First-principles data

Calculations on tetragonal Ga₄YCa (I-4m2, #119) with r²SCAN yield an Y 4d PDOS per atom integrated over occupied states of 1.9, an Y 4d-band center vs. E_F (occupied states) of -1.99 eV, a Ga 4s PDOS per atom integrated over occupied states of 1.0, a Ga 4s-band center vs. E_F (occupied states) of -6.97 eV, a Ga 4p PDOS per atom integrated over occupied states of 2.5 and a Ga 4p-band center vs. E_F (occupied states) of -2.66 eV.